Simulation summary

With HISS, we obtain for P_O in α-quartz silicon(IV) oxide (P3221, #154) (N↑ − N↓ equivalent to 1 μB at q = +4 and 0 μB at q = +3, higher-lying local minimum at q = +3) (remark: it has rearranged away from the named sites; one charge is never the lowest (negative U); a lower electronic state was found; an unsure charge correction; such barriers missed their lab check, and real ones can be far lower) an Eb,p (classical, CC diagram, q = +3 before capture) of 1.74 eV and an Eb (Marcus), hole capture, q = +3 of 1.62 eV.
With HSE, we obtain for O on Ge's site in diamond-cubic Ge (Fd-3m) (net spin 1 μB at charge -1 and 0 μB at charge -2) (remark: it has rearranged away from the named sites; such barriers missed their lab check, and real ones can be far lower) a classical electron capture barrier at charge -1 from the configuration coordinate diagram of 0.01 eV, a Marcus-theory energy barrier to electron capture, initial charge -1 of 0.01 eV and an Eb (Marcus), hole capture, q = -2 of 0.41 eV.
Calculations on Se_C in 4H-carborundum (P63mc, #186) (C_h site, net magnetic moment 1 μB when the charge is +1 and 0 μB when it is 0) with DD-r2SCAN (remark: from an extrapolated curve; such barriers missed their lab check, and real ones can be far lower) yield a classical electron capture barrier at charge +1 from the configuration coordinate diagram of 0.04 eV.
With HISS, we obtain for As_Hf in monoclinic hafnium(IV) oxide (net spin moment: 1 μB for charge 0, 0 μB for charge -1) (remark: one charge is never the lowest (negative U); such barriers missed their lab check, and real ones can be far lower) a classical electron capture barrier at charge 0 from the configuration coordinate diagram of 1.23 eV and a Marcus-theory energy barrier to electron capture, initial charge 0 of 1.76 eV.
With r²SCAN, we obtain for N_i in gallium mononitride (net spin moment: 1 μB for charge +2, 2 μB for charge +1) (remark: one charge would lose its carrier to a band; such barriers missed their lab check, and real ones can be far lower) a classical electron capture barrier at charge +2 from the configuration coordinate diagram of 0.60 eV and an Eb,p (classical, CC diagram, q = +1 before capture) of 0.27 eV.
With HSE, we obtain for P_N in β-trisilicon tetranitride (3-fold Si-coordinated N site, mean distance 1.73 Å, total magnetic moment 1 μB for q = +1 and 0 μB for q = 0, metastable configuration for q = 0) (remark: one charge is never the lowest (negative U); such barriers missed their lab check, and real ones can be far lower) an Eb,p (classical, CC diagram, q = 0 before capture) of 0.63 eV and an Eb (Marcus), hole capture, q = 0 of 0.48 eV.
With HISS, we obtain for Ta_Si in zinc-blende SiGe (alloy with ordered site occupancy, spin-only moment 1 μ_B at charge state 0, 2 μ_B at charge state -1) (remark: such barriers missed their lab check, and real ones can be far lower) a classical electron capture barrier at charge 0 from the configuration coordinate diagram of 1.96 eV and a Marcus-theory energy barrier to electron capture, initial charge 0 of 1.89 eV.
With DD-r2SCAN, we obtain for interstitial Zr in diamond cubic Si (Fd-3m) (net spin 2 μB at charge +2 and 3 μB at charge +1) (remark: the spin is unsure; from an extrapolated curve; such barriers missed their lab check, and real ones can be far lower) an Eb,p (classical, CC diagram, q = +1 before capture) of 0.07 eV.
With r²SCAN, we obtain for Ir_i in α-aluminum(III) oxide (R-3c, #167) (N↑ − N↓ equivalent to 1 μB at q = 0 and 0 μB at q = -1, higher-lying local minimum at q = 0) (remark: one charge is never the lowest (negative U); from an extrapolated curve; such barriers missed their lab check, and real ones can be far lower) an Eb,p (classical, CC diagram, q = -1 before capture) of 2.10 eV.
With DD-r2SCAN, we obtain for Pt_Hf in hafnium zirconate (Pc, #7) (net spin moment: 0 μB for charge 0, 1 μB for charge -1) (remark: the host also self-traps holes; such barriers missed their lab check, and real ones can be far lower) an Eb,p (classical, CC diagram, q = -1 before capture) of 0.88 eV and an Eb (Marcus), hole capture, q = -1 of 0.27 eV.
With r²SCAN, we obtain for O_P in indium monophosphide (net spin moment: 0 μB for charge +1, 1 μB for charge 0) (remark: such barriers missed their lab check, and real ones can be far lower) a classical electron capture barrier at charge +1 from the configuration coordinate diagram of 0.01 eV, a Marcus-theory energy barrier to electron capture, initial charge +1 of 0.01 eV, an Eb,p (classical, CC diagram, q = 0 before capture) of 1.49 eV and an Eb (Marcus), hole capture, q = 0 of 1.32 eV.
Calculations on Ru_Al in aluminium nitride (net spin moment: 0 μB for charge +1, 1 μB for charge 0) with r²SCAN (remark: from an extrapolated curve; such barriers missed their lab check, and real ones can be far lower) yield a classical electron capture barrier at charge +1 from the configuration coordinate diagram of 1.24 eV.
With HISS, we obtain for Mn on La's site in hexagonal La2O3 (P-3m1) (net spin 3 μB at charge +1 and 4 μB at charge 0, in a metastable form at charge +1) (remark: one charge is never the lowest (negative U); may be a broken-symmetry spin state; the host also self-traps holes; from an extrapolated curve; such barriers missed their lab check, and real ones can be far lower) an Eb,p (classical, CC diagram, q = 0 before capture) of 0.00 eV.
With r²SCAN, we obtain for Ru_Zr in m-zirconium(IV) oxide (net spin moment: 1 μB for charge -1, 0 μB for charge -2) (remark: such barriers missed their lab check, and real ones can be far lower) a classical electron capture barrier at charge -1 from the configuration coordinate diagram of 0.00 eV and a Marcus-theory energy barrier to electron capture, initial charge -1 of 0.00 eV.
With DD-r2SCAN, we obtain for V_Zn in zinc monoxide (net spin moment: 2 μB for charge 0, 1 μB for charge -1) (remark: the carrier changes its orbital on the way; from an extrapolated curve; such barriers missed their lab check, and real ones can be far lower) a classical electron capture barrier at charge 0 from the configuration coordinate diagram of 0.30 eV.
Calculations on P_O in magnesium monoxide (net spin moment: 1 μB for charge +4, 0 μB for charge +3) with HSE (remark: it has rearranged away from the named sites; one charge is never the lowest (negative U); an unsure charge correction; such barriers missed their lab check, and real ones can be far lower) yield an Eb,p (classical, CC diagram, q = +3 before capture) of 0.00 eV and an Eb (Marcus), hole capture, q = +3 of 0.00 eV.
Calculations on Be_In in bixbyite diindium trioxide (Ia-3, #206) (In site with 6 O ligands, mean bond length 2.19 Å, net spin moment 1 μB when the charge is 0 and 0 μB when it is -1) with HSE (remark: the same atoms are lower as another defect; the carrier changes its orbital on the way; such barriers missed their lab check, and real ones can be far lower) yield a classical electron capture barrier at charge 0 from the configuration coordinate diagram of 0.02 eV and a Marcus-theory energy barrier to electron capture, initial charge 0 of 0.05 eV.
Calculations on a technetium-on-gallium substitution in β-Ga₂O₃ (No. 12) (6-fold O-coordinated Ga site, mean distance 2.00 Å, total magnetic moment 2 μB for q = +2 and 3 μB for q = +1) with r²SCAN (remark: the host also self-traps holes; such barriers missed their lab check, and real ones can be far lower) yield an Eb,p (classical, CC diagram, q = +1 before capture) of 0.07 eV.
Calculations on V_Si in zircon-type hafnium(IV) silicate (net spin moment: 2 μB for charge 0, 1 μB for charge -1) with HSE (remark: the same atoms are lower as another defect; from an extrapolated curve; such barriers missed their lab check, and real ones can be far lower) yield an Eb,p (classical, CC diagram, q = -1 before capture) of 0.27 eV.